Simulation summary

amorphous ternary oxide containing indium and gallium in a mole ratio of 3 to 1, O atom (bonded to 3 In and 1 Ga; 3.72 Å from the defect) at interstitial H (charge +1; as a hydroxyl; nearest metals Ga at 2.4 Å, In at 2.6 Å, In at 2.7 Å, In at 2.9 Å and In at 3.1 Å) / HSE06 on r2SCAN geometries (remark: such values missed their lab check; a learned potential made the glass) / C_Q (e²qQ/h) of ¹⁷O: 2.25 MHz
loss of one H atom from adsorbed CH$_3$NN to the Pt(111) surface, leaving CH$_2$NN* and H* / RPBE//rev-vdW-DF2 / barrier height from the adsorbed reactant to the transition state: 1.41 eV